Calculated properties

SiO₂/Si(111) graded interface with Ga substituted for Si, 1.95×10¹⁴ atoms/cm² | HSE (remark: includes band bending; an idealized interface; this method failed its lab check) | potential step from the dopant (rise of SiO2's bands against Si's) 0.17 eV